We ran DFT-HSE06 on tetragonal AgBa2Ir3Sn4 [P-4m2, no. 115] and found that its electronic density of states near the Fermi level (within about 0.4 eV) is 0.568 states/eV per atom.
When a Zn-on-Co substitution (site 2 of 2) in tetragonal Co3Ni [I4/mmm, no. 139] (1-in-24 replacement) is calculated with DFT-r2SCAN, the electronic density of states near the Fermi level (within about 0.4 eV) is 0.815 states/eV per atom, the spin polarisation in the vicinity of the Fermi level is -67.05 %, the total magnetization of the cell is 47.3 μB and the maximum local spin moment is 1.980 μB.
When a Pt-on-Pd substitution in C11b PdTi2 (with 20% platinum) is calculated with DFT-r2SCAN, the electronic density of states near the Fermi level (within about 0.4 eV) is 0.676 states/eV per atom.
When orthorhombic BaCo2S3 [Cmcm, no. 63] is calculated with DFT-r2SCAN, the electronic density of states near the Fermi level (within about 0.4 eV) is 0.523 states/eV per atom, the spin polarisation in the vicinity of the Fermi level is 0.70 % and the maximum local spin moment is 1.966 μB.
When Mg substituting for In in LaPd9In2 [P4/mmm] (1 in 4) is calculated with DFT-HSE06, the electronic density of states near the Fermi level (within about 0.4 eV) is 0.430 states/eV per atom.
We ran GFN1-xTB (tight binding) on a neutral native Mo interstitial in orthorhombic Mo2Se8VW [Pmm2, no. 25] (24-site supercell) (remark: doubtful: the cells may differ in a second way, such as a distortion that only some of them made, so their differences needn't come from the stated change) and found that its electronic density of states near the Fermi level (within about 0.4 eV) is 0.718 states/eV per atom.
When an Ir-on-Zr substitution in tetragonal SiZr2 [I4/mcm, no. 140] (1-in-16 replacement) is calculated with DFT-r2SCAN, the electronic density of states near the Fermi level (within about 0.4 eV) is 0.552 states/eV per atom.
When a neutral Pt vacancy (site 1 of 4) in HfMoPt4Si6 [Pm] (24-atom cell) is calculated with DFT-r2SCAN, the electronic density of states near the Fermi level (within about 0.4 eV) is 0.279 states/eV per atom.